First-principles data

- Sn4La10O3 in I4/mmm, no. 139, neutral lanthanum interstitial, 34 atoms per supercell, pure elements as reference: optB88-vdW (remark: doubtful: it includes the strain energy of another functional's geometry) defect formation enthalpy ΔH_f 0.68 eV
- AlGa5AsSb5 in Pm, no. 6, neutral aluminum-on-gallium antisite defect (site 1 of 5), 24 atoms per supercell, pure elements as reference: SevenNet-l3i5 (machine-learned potential) defect formation enthalpy ΔH_f -0.14 eV